Computed values

compound	space group	method	result
RhTe6Cl3	R-3c	r2SCAN+D4	net magnetization 0.0 μ_B/atom
Ca3TlAs	Cmcm	r2SCAN	ρ 4.67 g/cm3; cohesive energy E_c 3.06 eV per atom; N(E_F) 0.216 per eV per atom
La5Bi3	P6_3/mcm	r2SCAN	ρ 7.92 g/cm3; E_compound − E_competing phases 18 meV per atom; cohesive energy E_c 4.31 eV per atom; N(E_F) 0.72 per eV per atom
BeNiO3	P6_3/m	r2SCAN	V/N 9 Å3/atom